crystal; symmetry; case; method; remark; result
gaseous Ta(CH3O)2(CH3)3; -; -; ωB97X-D3(BJ); -; μ_tot 0.81 D
HfZrO4; Pc; Sr on Hf's site next to interstitial H, polar orthorhombic phase, Hf and Zr in alternate (001) planes, charge -3, atom: Sr with 7 O at 2.34 to 2.51 Å and 1 H at 2.40 Å, part of the defect; r2SCAN ΔSCF; such values missed their lab check, which had only other elements; "Sr 3d binding energy minus that of strontium substituting for hafnium in charge state -2 0.11 eV; Sr 3d initial-state CLS vs. Sr_Hf (q = -2) 0.16 eV; core-hole screening contribution to the Sr 3d binding-energy shift with respect to substitutional Sr_Hf with charge -2 -0.05 eV"
InGaZnO4 (amorphous, quench rate = 3 K/ps); -; "Zn atom (bonded to 4 O; to 5 O without the defect; 3.30 Å from the defect) at interstitial H (charge +1; as a hydroxyl; nearest metals Ga at 2.3 Å, Ga at 2.6 Å, In at 2.8 Å, Zn at 2.9 Å and In at 3.0 Å)"; HSE06 on r2SCAN geometries; "such values missed their lab check; a learned potential made the glass; includes a lasting rearrangement of the glass"; ⁶⁷Zn quadrupolar coupling constant C_Q 24.7 MHz
gaseous GeH2(PH3); -; name: dihydrido(phosphine)germanium; binary-encounter-Bethe (BEB) theory on G0W0 levels//ωB97X-D3(BJ); not checked against measurements; electron energy at which the ionization cross section peaks 54 eV
gas-phase oxidative addition IrCp + HI → IrHCpI; -; -; ωB97X-D3(BJ); -; Hirshfeld charge at the Ir center of the product 0.09 e
HfO2:(Mg,Nb) in the polar Pca2₁ phase, on 3.12% and 6.25% of cation sites respectively; -; stress-free, Hf29Nb2MgO64 SQS supercell, one configuration; DFT-PBEsol; -; "orientationally averaged static dielectric constant, clamped cell 23.3; ε_a at fixed strain (static, long axis) 20.8; static dielectric constant along b at fixed strain 25.9; static dielectric constant parallel to the polarization axis c at constant strain 23.2"
vanadium nitride; P-6m2, no. 187; magnesium diffusion by exchange with a vacancy, occupying the V lattice site, associated with a missing V atom; RPBE on r2SCAN geometries; "not checked against measurements; a structure wasn't relaxed in its final electronic state; activation energies built on it missed their lab check"; "activation energy for migration within the (001) plane 2.48 eV; upper limit on the migration energy for diffusion in all three dimensions 2.91 eV; highest transition-state energy among the impurity hops, referenced to the ground-state impurity–vacancy complex 0.96 eV"
reaction Mo((CH3)3CN)2(N(CH3)2)2* → Mo(CH3C(CH2)(CH3)N)((CH3)3CN)(N(CH3)2)2* + H* on Si-terminated Mo5Si3(110); -; -; RPBE//rev-vdW-DF2; the barrier may be too low, as DFT didn't follow the whole path; E_TS relative to the gas-phase reactant 1.70 eV
low quartz (silica); -; mercury atom occupying a silicon lattice site (Hg_{Si}), charge -1, spin 1/2, about C2 symmetry, nucleus: Si with 4 O at 1.58 to 1.64 Å, 3.38 Å from the atom with the most spin, mean of 2 alike; PBEsol on HSE06 geometries; the isotropic part lacks core polarization; "isotropic ²⁹Si hyperfine parameter A_iso 5.49 MHz; axial spin-dipolar term b of the ²⁹Si A-tensor (A∥ = a_iso + 2b) -1.23 MHz"
single WSe2 sheet; -; one impact of a neutral 50 eV Ar atom, 0° (normal) incidence, 1.12 Å from Se at the surface top and 1.16 Å from W 1.7 Å below the top, 0 K, depth below the topmost host atom, negative for positions above it; r2SCAN molecular dynamics; one trajectory, not a mean; "potential energy change at 23.7 fs 20.21 eV; potential energy change at 30.3 fs 23.29 eV; potential energy change at 90.8 fs 27.12 eV; potential energy change at 173.2 fs 30.46 eV; potential energy change at 243.8 fs 30.25 eV; potential energy change at 300.1 fs 28.85 eV"
Pt_W substitutional defect in amorphous Ni55W45; -; unweighted average over sites; RPBE on r2SCAN geometries; "not checked against measurements; a learned potential made the glass; only 1 site gave a value; sites were chosen for an easy hop of the host's atom"; "binding energy of the solute–V_W pair at neighbouring sites (positive = bound) 0.15 eV; E_m (hop into adjacent W vacancy) 0.44 eV"
amorphous multicomponent oxide with In, Ga and Zn cations in a mole ratio of 1:1:2; -; "Ga atom (bonded to 4 O; 3.57 Å from the defect) at an O vacancy with one H 3.1 Å away (charge -1; as H on metal; the missing O was bonded to 2 Ga and 1 Zn; the metals nearest to the vacant site are In at 1.8 Å, Zn at 2.1 Å, Ga at 2.7 Å, In at 3.0 Å and Ga at 3.1 Å)"; HSE06 on r2SCAN geometries; "such values missed their lab check; a learned potential made the glass; it may ionize in a larger cell; metals trap two of the electrons, and in HSE06 such forms are almost never as stable as charge +1"; quadrupole interaction constant C_Q of the ⁷¹Ga nucleus 21.9 MHz